DFT results

* an N dangling bond (backed by three Ga) with added H near the interface of Si3N4 on the polar faces of GaN, 1.1 Å into the GaN from interface 2, the N face, (000-1), of GaN against Si3N4: HSE06 hybrid DFT (remark: one site in one model; a lower structure may be missing; not checked against measurements) E_bind(H) referenced to H interstitial 4.9 Å deep in GaN, E_F at valence-band maximum of GaN, positive for binding 1.18 eV, binding energy (positive if bound) relative to interstitial H 4.9 Å into the GaN, Fermi level at mid-gap of GaN 2.59 eV, energy to release H into an interstitial site 4.9 Å into GaN, Fermi level at the GaN conduction-band minimum 2.59 eV